Simulation summary

crystal  space group  functional  near-Fermi-level density of states (DOS, window half-width ≈ 0.4 eV) [states/eV per atom]
D019 WIr3  P63/mmc  optB88-vdW  0.564
Ca4Cu4SbAs3  I4mm  OFR2  0.107